Computed values

Calculations on CdBeS2 (I-42d) with the study of doping limits (r²SCAN+rVV10, against HSE06's band edges) yield an E_pin(p-type) − E_VBM of -0.20 eV and an n-type doping limit below the CBM of 0.47 eV.